Simulation summary

## Ru3Ca2O8 (C2/m)
r²SCAN results
formation energy per atom: -1.8 eV/atom

## In6Cu7(10-11) slab (R-3m), d_slab = 8.9 Å
GGA-PBEsol results
WF: 4.3 eV

## RuTa2(110) slab (P4/mmm), d_slab = 4.5 Å
r²SCAN results
remark: doubtful
density of states within about 0.2 eV of the Fermi energy: 0.937 states/eV per atom

## ordered ScP0.5As0.5(11-20) slab (R-3m), d_slab = 5.6 Å
r²SCAN results
surface energy γ: 1.7 J m⁻²

## InNbZr2 (P4/mmm)
r²SCAN results
a: 3.552 Å
c-axis lattice parameter: 6.762 Å
mass density: 7.594 g cm⁻³
⟨d_NN⟩: 2.998 Å
shortest interatomic distance d_min: 2.966 Å

## Ga3Rh2Ru(10-10) slab (P-3m1), d_slab = 7.3 Å
r²SCAN results
density of states within about 0.2 eV of the Fermi energy: 0.512 states/eV per atom

## AuPd3Cr(001) slab (C2/c), d_slab = 4.5 Å
MACE-MPA-0 (machine-learned potential) results
remark: not the ground state
surface energy γ: 1.2 J m⁻²

## Y2RhSn (P21/m)
r²SCAN results
density of states within about 0.2 eV of the Fermi energy: 0.440 states/eV per atom